DFT results

Task: estimate the r²SCANh result for tetragonal silver cobalt tin sulfide (Ag2CoSnS4) (space group I-4).
Answer: net moment 0.0 μB per atom